Simulation summary

Calculations on Cu₂ScLaO₄ (P3̄m1, no. 164) with r2SCAN yield a formation energy of -2.4 eV/atom.
With r²SCAN+SOC, we obtain for Bi₃La₆PSe₂ (C2/m, no. 12) a density of states within about 0.4 eV of the Fermi energy of 0.388 states/eV per atom.
Calculations on OsMnCsO₆ (P312, no. 149) with r2SCAN yield a magnetic moment of 0.4 μB/atom.
With PET-MAD-S 1.6 (machine-learned potential), we obtain for CuRu₃Y₂ (R3̄m, no. 166) a volume of 17 Å³ per atom.
With HSE06, we obtain for Na₂BaGeSSe₃ (P1, no. 1) an electron band mass of 0.46 m_0.
Calculations on InIr₂Y (P6₃/mmc, no. 194) with BEEF-vdW yield a formation energy of -0.4 eV/atom.
Calculations on SnK₂Br₆ (Fm3̄m, no. 225) (fixed K₂SnCl₆ cell) with LDA yield a calculated minimum direct band gap of 0.464 eV.
Calculations on AuBa₂S₂Br (R3̄m, no. 166) with HSE06 yield an electron band mass of 0.63 m_0.